According to r2SCAN+U+rVV10, TlNiIrCl6 (space group P312) has a separation of the two highest valence bands in the VBM spin channel of 0.00 eV.

At the r2SCAN level, DyRh2Si2 (space group I4/mmm) shows an ε2 at 0.5 eV excluding the intraband (Drude) term of 43, an ε2 at 0.75 eV excluding the intraband (Drude) term of 38, an ε2 at 1 eV excluding the intraband (Drude) term of 36, an ε2 at 1.25 eV excluding the intraband (Drude) term of 24, an ε2 at 1.5 eV excluding the intraband (Drude) term of 22 and an ε2 at 2 eV excluding the intraband (Drude) term of 17.

At the HSE06 level, SbP5O15 (space group P2_1/m) shows a theoretical Eg of 2.71 eV.

At the r2SCAN level, BiSnSbO6 (space group P-31c) shows an energy separation ΔE to the next valence band of 1.04 eV.

According to r2SCAN, CaRh4Si2 (space group P4_2/mnm) has a real relative permittivity (n² − k²) at 633 nm of 2.2 and an imaginary part of the dielectric function at 633 nm of 24.

According to r2SCAN, Ta2O5 (space group Cm) has a shear modulus μ of 78.6 GPa, a Young's modulus of 200 GPa, a ν of 0.27, a volumetric mass density of 8.20 g/cm^3, a bulk modulus B of 146 GPa and an elastic anisotropy (universal index) of 0.54. Measurements on Ta2O5 (phase not stated) find a shear modulus of 58 GPa (effective C44 of textured sputtered film, surface acoustic waves), a Young's modulus of 144 GPa (film, dual ion beam sputtered, after annealing), a Poisson's ratio of 0.29 (film) and a density of 8.2 g/cm³ (given as specific gravity).

According to r2SCAN+U, Li2Cr2PaO7 (space group Cm) has a cell volume per atom of 10.9 A^3/atom.

At the r2SCAN level, Fe2CoAl2B2 (space group Cmmm) shows an average QTAIM atomic volume of Fe of 10.8 Å³, an average QTAIM atomic volume of Co of 19.6 Å³, an average QTAIM atomic volume of Al of 5.6 Å³ and an average QTAIM atomic volume of B of 8.2 Å³.

At the r2SCAN level, MgPt2Cu (space group Cmmm) shows an average QTAIM atomic volume of Mg of 4.9 Å³, an average QTAIM atomic volume of Pt of 20.8 Å³ and an average QTAIM atomic volume of Cu of 10.9 Å³.

According to r2SCAN, TaNi4B2 (space group Cmmm) has a d(log moment)/d(log volume) of 11.3 and a bulk modulus B of 269 GPa.

At the r2SCAN level, Ca2Pt4Al3Ge (space group P-4m2) (remark: elastically unstable) shows a C11 of 133 GPa, a C12 of 74.9 GPa, a C13 of 118 GPa, a C33 of 150 GPa, a C44 of 35.4 GPa and a C66 of -18.1 GPa.

At the r2SCAN level, Na2La2PtO6 (space group C2) shows an average QTAIM atomic volume of Na of 8.1 Å³, an average QTAIM atomic volume of La of 18.2 Å³, an average QTAIM atomic volume of Pt of 12.1 Å³ and an average QTAIM atomic volume of O of 14.0 Å³.